Computed values

When zinc-blende BePo in F-43m is calculated with r2SCAN+rVV10, the volumetric mass density is 7.24 g/cm3, the energy relative to competing phases is -105 meV/atom and the cohesive energy is 3.28 eV/atom. When it is measured, the density is 7.3 g/cm³ (sphalerite).